First-principles data

r2SCAN run on Pd3Tl2Se2(0001) (R-3m) finished: r²SCAN adsorption energy of H = 0.02 eV, r²SCAN adsorption energy of S = -0.056 eV, r²SCAN adsorption energy difference ΔE_H* − ΔE_S* = 0.07 eV
r2SCAN run on Ti2Cu3(110) (P4/nmm) finished: r²SCAN adsorption energy of H = -0.767 eV
r2SCAN run on Rh3Pt (I4/mmm), (112) surface finished: r²SCAN adsorption energy of H = -0.628 eV, ΔE_ads(CO) at the r²SCAN level = -2.11 eV, r2SCAN adsorption energy of H relative to that of CO = 1.48 eV
r2SCAN run on TmPt5(131) (Cmmm) finished: r²SCAN adsorption energy of H = -0.79 eV, ΔE_ads(CO) at the r²SCAN level = -2.073 eV, r2SCAN adsorption energy of H relative to that of CO = 1.29 eV
r2SCAN run on TiNb5C5(010) (C2/m) finished: r²SCAN adsorption energy of H = -0.80 eV, r²SCAN adsorption energy of Cl = -2.24 eV, r²SCAN adsorption energy difference ΔE_H* − ΔE_Cl* = 1.44 eV
r2SCAN run on Ti2TaMo2 (R-3m), (11-20) surface finished: r²SCAN adsorption energy of H = -1.12 eV
r2SCAN run on alpha-tungsten monoboride(112) (I41/amd), slab: large finished: r²SCAN adsorption energy of H = -0.21 eV
r2SCAN run on ZrS (zirconium monosulfide) (P4/nmm), (001) surface finished: r²SCAN adsorption energy of H = 0.07 eV, ΔE_ads(OH) at the r²SCAN level = -0.889 eV, r2SCAN adsorption energy of H relative to that of OH = 0.95 eV
r2SCAN run on Hf5TiN6 (C2/m), slab: large finished: r²SCAN adsorption energy of H = -0.70 eV, r²SCAN adsorption energy of N = -0.07 eV, r²SCAN adsorption energy difference ΔE_H* − ΔE_N* = -0.622 eV
r2SCAN run on stannite copper cadmium germanium selenide(001) finished: r²SCAN adsorption energy of H = 0.821 eV
r2SCAN run on NpPd5Al2(001) (I4/mmm) finished: r²SCAN adsorption energy of H = -0.90 eV
r2SCAN run on Mn2FeSi(110) (F-43m) finished: r²SCAN adsorption energy of H = -0.88 eV, r²SCAN adsorption energy of S = -2.70 eV, r²SCAN adsorption energy difference ΔE_H* − ΔE_S* = 1.82 eV
r2SCAN run on Ni4Ga3Si (R3) (remark: −0.12 eV on another face) finished: r²SCAN adsorption energy of H = -0.56 eV
r2SCAN run on Pd2BiTe(10-10) (P-6m2), slab: large finished: r²SCAN adsorption energy of H = -0.34 eV
r2SCAN run on Mn3FeGe2(100) (Amm2), slab: large finished: r²SCAN adsorption energy of H = -0.178 eV, ΔE_ads(CO) at the r²SCAN level = -1.19 eV, r2SCAN adsorption energy of H relative to that of CO = 1.01 eV
r2SCAN run on Co2VAl (Fm-3m), (110) surface, slab: large finished: r²SCAN adsorption energy of H = -0.94 eV, ΔE_ads(OH) at the r²SCAN level = -1.38 eV, r2SCAN adsorption energy of H relative to that of OH = 0.44 eV
r2SCAN run on Ag3Sb(001) (Pmmn) finished: r²SCAN adsorption energy of H = 0.04 eV
r2SCAN run on Ru2Ir (Cmcm), (001) surface finished: r²SCAN adsorption energy of H = -0.70 eV, r²SCAN adsorption energy of S = -2.59 eV, r²SCAN adsorption energy difference ΔE_H* − ΔE_S* = 1.89 eV
r2SCAN run on Fe4Al3Si(104) (P4/mmm) finished: r²SCAN adsorption energy of H = -0.43 eV, r²SCAN adsorption energy of S = -1.77 eV, r²SCAN adsorption energy difference ΔE_H* − ΔE_S* = 1.34 eV
r2SCAN run on Ta12Al (R-3m), (01-12) surface, slab: large finished: r²SCAN adsorption energy of H = -1.09 eV
r2SCAN run on Hf2N (dihafnium nitride) (P42/mnm), (111) surface finished: r²SCAN adsorption energy of H = -1.36 eV, r²SCAN adsorption energy of Cl = -2.97 eV, r²SCAN adsorption energy difference ΔE_H* − ΔE_Cl* = 1.61 eV
r2SCAN run on Mn3Fe(112) (Immm), slab: large finished: r²SCAN adsorption energy of H = -0.906 eV, ΔE_ads(CO) at the r²SCAN level = -2.17 eV, r2SCAN adsorption energy of H relative to that of CO = 1.27 eV
r2SCAN run on Cu2ZrSn (P63/mmc), (11-20) surface finished: r²SCAN adsorption energy of H = -0.739 eV
r2SCAN run on Pd3Cu13 (Amm2), (111) surface finished: r²SCAN adsorption energy of H = -0.44 eV, ΔE_ads(OOH) at the r²SCAN level = 3.16 eV, r2SCAN adsorption energy of H relative to that of OOH = -3.60 eV
r2SCAN run on TiCoSi(11-21) (P-62m) finished: r²SCAN adsorption energy of H = -1.03 eV, r²SCAN adsorption energy of S = -2.61 eV, r²SCAN adsorption energy difference ΔE_H* − ΔE_S* = 1.58 eV
r2SCAN run on CaCu5-type lanthanum pentanickel(10-10) (P6/mmm) finished: r²SCAN adsorption energy of H = -0.99 eV, r²SCAN adsorption energy of S = -3.17 eV, r²SCAN adsorption energy difference ΔE_H* − ΔE_S* = 2.19 eV
r2SCAN run on Sr3Rh8B6 (Fmmm) (remark: −0.71 eV on another face) finished: r²SCAN adsorption energy of H = -1.22 eV
r2SCAN run on Ca2MoN3(10-1) (C2/c) finished: r²SCAN adsorption energy of H = -0.64 eV, r²SCAN adsorption energy of S = -2.05 eV, r²SCAN adsorption energy difference ΔE_H* − ΔE_S* = 1.41 eV
r2SCAN run on HfNiBi(001) (Pmma) finished: r²SCAN adsorption energy of H = 0.478 eV
r2SCAN run on LaGdC4(100) (Cmmm) finished: r²SCAN adsorption energy of H = 0.38 eV
r2SCAN run on Ca2RhIrO6(10-1) (C2/m) finished: r²SCAN adsorption energy of H = -1.396 eV, ΔE_ads(CO) at the r²SCAN level = -1.64 eV, r2SCAN adsorption energy of H relative to that of CO = 0.25 eV
r2SCAN run on Nb4B3C2(010) (Cmcm) finished: r²SCAN adsorption energy of H = 0.21 eV